* Mn₃Tl₂Se₄ (C2/m, no. 12): DFT-r2SCAN average volume per atom 26 Å³ per atom
* LaNiO2 (P4/mmm), double counting: following, kelvin: 600: PBEsol+DMFT at 600 K, paramagnetic calculated paramagnetic-phase band gap from dynamical mean-field theory 0.0 eV, largest long-lived local moment of the paramagnet along a single axis from dynamical mean-field theory 0.8 μB, max. local √⟨m_z²⟩ (DMFT) 1.08 μB
* AgLuOSe (P4/nmm, no. 129): DFT-HSE06 calculated smallest direct band-gap energy E_g,dir 1.88 eV
* AlF3 (Fd-3m): DFT-HSE06 calculated smallest direct band-gap energy E_g,dir 10.77 eV [measured: AlF3 (R-3c): band gap 11.0 eV (approximate value)]
* Bi₂ZnK₂ (Ibam, no. 72): DFT-HSE06 calculated band-gap energy 0.5 eV
* Bi₂TlO₄Cl (P4/mmm, no. 123): DFT-HSE06 calculated smallest direct band-gap energy E_g,dir 3.07 eV, D_calc 8.96 g/cc, decomposition energy (negative if stable) 2 meV per atom
* PtLaSb (F4̄3m, no. 216): DFT-PBE enthalpy of formation -1.2 eV/atom
* CaBa₃Se₄ (P3̄m1, no. 164): DFT-r2SCAN net magnetic moment μ 0.0 μ_B/atom
* Rb2CdO2 (Pbcn): r²SCAN+rVV10 enthalpy of formation -1.3 eV/atom
* CrCuTe₂ (Fd3̄m, no. 227): DFT-r2SCAN maximum local magnetic moment 3.40 μB, volume magnetization μ_0M 0.42 T, abs((N_↑ − N_↓)/(N_↑ + N_↓)) at E_F 30 %, energetic preference for ferromagnetism over the lowest-lying alternative ordering 43 meV per magnetic atom
* Cd₂Pd₂U (I4/mmm, no. 139): DFT-r2SCAN average volume per atom 19 Å³ per atom
* CrVO4-type GaPO₄: DFT-r2SCAN D_calc 4.43 g/cc, decomposition energy (negative if stable) 29 meV per atom, cohesive energy of the solid 5.21 eV/atom [measured: GaPO4 (trigonal, P3121): density 3.567 g/cm³]